DFT results

r2SCAN+rVV10 predicts that HfZrTaS$_6$ (hafnium zirconium tantalum sulfide) [P3m1, #156] has a lattice parameter a of 3.558 Å and a cell parameter along the c axis of 17.65 Å. HSE gives As on the S site ($\mathrm{As_{S}}$) (5-fold site) in CsPS$_3$ [Immm, #71] (substituted fraction x = 1/18) a lattice parameter a of 7.322 Å, a cell length b of 9.524 Å, a cell parameter along the c axis of 9.665 Å, a mean distance between the dopant and the closest atom of 2.192 Å and an atomic volume change ΔΩ/Ω$_0$ of 1.300 %. r²SCAN predicts that Se on the As site ($\mathrm{Se_{As}}$) in silver arsenate [P$\bar{4}$3n, #218] (substituted fraction x = 1/4) has a lattice parameter a of 6.174 Å, a ⟨d⟩ from the doped site to its 4 NNs of 1.673 Å and an atomic volume change ΔΩ/Ω$_0$ of 1.682 %. r2SCAN+D3(BJ) gives Br substituting for Cl in SrH4O2Cl2 [C2/c] (1 in 8) a lattice parameter a of 11.69 Å, a cell length b of 6.393 Å, a cell parameter along the c axis of 6.677 Å, a ⟨d⟩ from the doped site to its 2 NNs of 2.288 Å and an atomic volume change ΔΩ/Ω$_0$ of 1.272 %. GGA-PBEsol gives Sr2CoReO6 [I4/m] a lattice parameter a of 5.500 Å and a cell parameter along the c axis of 7.939 Å. Experiment gives it a = 5.566, c = 7.951 Å (rock-salt-ordered double perovskite). r²SCAN predicts that the Ba-Ir-Zn-In compound BaIrZnIn [R3m, #160] has a lattice parameter a of 4.458 Å and a cell parameter along the c axis of 18.24 Å. r²SCAN gives Nb substituting for Al in τ-MnAl [P4/mmm] (6.25% Nb) a lattice parameter a of 2.749 Å, a cell parameter along the c axis of 3.574 Å, a ⟨d⟩ from the doped site to its 12 NNs of 2.704 Å and an atomic volume change ΔΩ/Ω$_0$ of 0.881 %. r²SCAN gives Te on the vanadium site ($\mathrm{Te_{V}}$) in shcherbinaite (vanadium pentoxide) (substituted fraction x = 1/8) (remark: doubtful) a lattice parameter a of 3.613 Å, a cell length b of 11.64 Å, a cell parameter along the c axis of 4.204 Å and an atomic volume change ΔΩ/Ω$_0$ of -0.852 %. r²SCAN gives Na substituting for Zr in ZrO2 [P42/nmc] (1 in 8) a lattice parameter a of 3.695 Å, a cell parameter along the c axis of 5.082 Å, a ⟨d⟩ from the doped site to its 4 NNs of 2.383 Å and an atomic volume change ΔΩ/Ω$_0$ of 2.278 %. r²SCAN predicts that Ag on the Co site ($\mathrm{Ag_{Co}}$) in D019 MoCo$_3$ (substituted fraction x = 1/18) has a lattice parameter a of 5.089 Å, a cell parameter along the c axis of 4.167 Å, a ⟨d⟩ from the doped site to its 12 NNs of 2.609 Å and an atomic volume change ΔΩ/Ω$_0$ of 2.920 %. r²SCAN gives the Mg-Sc-Ni compound MgSc$_2$Ni [P4/mmm, #123] a lattice parameter a of 3.224 Å, a cell parameter along the c axis of 7.495 Å, a ρ of 3.685 g cm⁻³, a mean NN distance of 2.846 Å and a smallest interatomic separation of 2.726 Å. r²SCAN predicts that Cr on the Pt site ($\mathrm{Cr_{Pt}}$) in fluorite-type PtSn$_2$ (substituted fraction x = 1/8) has a lattice parameter a of 6.477 Å, a ⟨d⟩ from the doped site to its 8 NNs of 2.790 Å and an atomic volume change ΔΩ/Ω$_0$ of -0.181 %.